Computed values

| crystal | system | method | remark | result |
|---|---|---|---|---|
| gas-phase ligand exchange PtH(MeCp)(CH3)2 + SiH4 → PtH2(MeCp)(CH3) + SiH3CH3 | - | ωB97X-D3(BJ) | - | reaction entropy at 298 K and 1 bar 8.5 J/(mol K); zero-point contribution to the reaction enthalpy 3.0 kJ/mol |
| gas-phase ligand-exchange reaction Nb(CH3)3Cl2 + SiH3N(CH3)2 → Nb(N(CH3)2)(CH3)2Cl2 + SiH3CH3 | - | ωB97X-D3(BJ) | - | reaction entropy at 298 K and 1 bar -17.4 J/(mol K); zero-point contribution to the reaction enthalpy 3.1 kJ/mol |
| gas-phase proton-transfer reaction Ti(CH3)Cl3 + HCOOH → Ti(HCOO)Cl3 + CH4 | - | ωB97X-D3(BJ) | - | reaction entropy at 298 K and 1 bar -31.5 J/(mol K); zero-point contribution to the reaction enthalpy 0.1 kJ/mol |
| the gas-phase ligand exchange TaH3F2 + BH3 → TaH4F + BH2F | - | ωB97X-D3(BJ) | - | reaction entropy at 298 K and 1 bar 28.4 J/(mol K); zero-point contribution to the reaction enthalpy -3.4 kJ/mol |
| the gas-phase silylation MoCp2Cl2 + SiH4 → Mo(SiH3)Cp2Cl + HCl | - | ωB97X-D3(BJ) | - | reaction entropy at 298 K and 1 bar -19.8 J/(mol K); zero-point contribution to the reaction enthalpy 1.1 kJ/mol |
| the gas-phase protolysis Mo(CH2CHCH2)Cp(CO)2 + H2O2 → Mo(OOH)Cp(CO)2 + CH3CHCH2 | - | ωB97X-D3(BJ) | - | reaction entropy at 298 K and 1 bar 24.3 J/(mol K); zero-point contribution to the reaction enthalpy -2.3 kJ/mol |
| the gas-phase ligand exchange Ru(Me-amd)2(CO)2 + SiH2Cl2 → Ru(Me-amd)Cl(CO)2 + SiH2ClN(C(CH3)(NCH3))(CH3) | Me-amd: N,N'-dimethylacetamidinate | ωB97X-D3(BJ) (ωB97X-V for some structures) | - | reaction entropy at 298 K and 1 bar 23.6 J/(mol K) |
| the gas-phase protolysis Pt(CH3)2CpF + HF → Pt(CH3)CpF2 + CH4 | - | ωB97X-D3(BJ) | - | reaction entropy at 298 K and 1 bar -2.8 J/(mol K); zero-point contribution to the reaction enthalpy 1.9 kJ/mol |
| gas-phase reaction LaCp2H → LaCp2 + H | - | PBE0-D3(BJ) | not checked against measurements | reaction entropy at 298 K and 1 bar 120 J/(mol K) |
| gas-phase reaction Mg(OAc)2 → Mg(OAc) + OAc | - | PBE0-D3(BJ) | not checked against measurements | reaction entropy at 298 K and 1 bar 182 J/(mol K) |
| protolytic ligand exchange Hf(N(CH3)2)4 + N2H4 → Hf(N(CH3)2)3(NH2NH) + HN(CH3)2 in the gas phase | - | ωB97X-D3(BJ) | - | reaction entropy at 298 K and 1 bar 8.0 J/(mol K); zero-point contribution to the reaction enthalpy 2.7 kJ/mol |
| B(CH3)3 + SiF2 → CH3B(CH3)SiF2CH3 (insertion, gas phase) | - | ωB97X-D3(BJ) | - | reaction entropy at 298 K and 1 bar -150.6 J/(mol K); zero-point contribution to the reaction enthalpy 6.6 kJ/mol |
| gas-phase ligand exchange Cu(P(CH3)3)(acac) + AlCl3 → Cu(P(CH3)3)Cl + Al(acac)Cl2 | acac: acetylacetonate | ωB97X-D3(BJ) | - | reaction entropy at 298 K and 1 bar -21.3 J/(mol K); zero-point contribution to the reaction enthalpy 4.5 kJ/mol |
| gas-phase proton-transfer reaction Mo(CH2CHCH2)4 + CH3OH → Mo(CH2CHCH2)3(CH3O) + CH3CHCH2 | - | ωB97X-D3(BJ) | - | reaction entropy at 298 K and 1 bar 53.2 J/(mol K); zero-point contribution to the reaction enthalpy -10.4 kJ/mol |
| addition reaction OsO4 + N2H4 → OsO3(NH2NH)(OH) in the gas phase | - | ωB97X-D3(BJ) | a species has a lower, rearranged form | reaction entropy at 298 K and 1 bar -143.3 J/(mol K); zero-point contribution to the reaction enthalpy 3.2 kJ/mol |
| gas-phase proton-transfer reaction ZnH(C2H5) + H2 → ZnH2 + C2H6 | - | ωB97X-D3(BJ) | - | reaction entropy at 298 K and 1 bar 0.5 J/(mol K); zero-point contribution to the reaction enthalpy 15.1 kJ/mol |
| gas-phase reaction Hf(CH3O)(MeCp)2(CH3) + Si(O)(OSiH3)2 → Hf(OSi(OSiH3)2(cyclo[C(CH3)CHCHCHCH]))(CH3O)(MeCp)(CH3) | second reactant: a molecular model of a silanone, which is an Si=O; surface modeled: silica | ωB97X-D3(BJ) | - | reaction entropy at 298 K and 1 bar -184.0 J/(mol K); zero-point contribution to the reaction enthalpy 1.4 kJ/mol |
| gas-phase proton-transfer reaction SiCl4 + CH3C(O)OH → SiCl3OC(CH3)(O) + HCl | - | ωB97X-D3(BJ) | - | reaction entropy at 298 K and 1 bar -11.3 J/(mol K); zero-point contribution to the reaction enthalpy -11.7 kJ/mol |
| ligand-exchange pathway from WH2Cl3 + BH3 to WH3Cl2 + BH2Cl in the gas phase | - | ωB97X-D3(BJ) | a structure keeps a stray imaginary mode | reaction entropy at 298 K and 1 bar 4.5 J/(mol K); zero-point contribution to the reaction enthalpy 2.5 kJ/mol |
| gas-phase oxidative addition Pt(CH3)2(cod) + SiH2Cl2 → Pt(SiH2Cl)(CH3)2(cod)Cl | cod: 1,5-cyclooctadiene | ωB97X-D3(BJ) | - | reaction entropy at 298 K and 1 bar -180.1 J/(mol K); zero-point contribution to the reaction enthalpy 10.4 kJ/mol |
| the gas-phase abstraction V(N(CH3)2)4 + H → V(CH3NCH2)(N(CH3)2)3 + H2 | - | ωB97X-D3(BJ) | a ground state's spin is unsure | reaction entropy at 298 K and 1 bar 45.1 J/(mol K); zero-point contribution to the reaction enthalpy -8.1 kJ/mol |
| the gas-phase ligand exchange ZrCl4 + Zn(C2H5)2 → Zr(C2H5)Cl3 + Zn(C2H5)Cl | - | ωB97X-D3(BJ) | - | reaction entropy at 298 K and 1 bar 15.2 J/(mol K) |
| gas-phase proton-transfer reaction TaH(CH3O)4 + H2 → TaH2(CH3O)3 + CH3OH | - | ωB97X-D3(BJ) | - | reaction entropy at 298 K and 1 bar 53.7 J/(mol K); zero-point contribution to the reaction enthalpy 17.2 kJ/mol |
| ligand-exchange pathway from TaHI4 + SiH4 to TaH2I3 + SiH3I in the gas phase | - | ωB97X-D3(BJ) | - | reaction entropy at 298 K and 1 bar 24.9 J/(mol K); zero-point contribution to the reaction enthalpy 1.9 kJ/mol |